Simulation summary

1. AsGaIn$_3$N$_3$(11$\bar{2}$0) slab (P3m1, trigonal), 3.6 Å film: PET-OMat-S (machine-learned potential) surface energy per unit area 0.40 J m-2
2. dizirconium silicide (Zr$_2$Si) (I4/mcm, tetragonal), (101)-oriented surface, 6.2 Å film: LDA (remark: doubtful: it includes the strain energy of another functional's geometry) surface energy per unit area 2.26 J m-2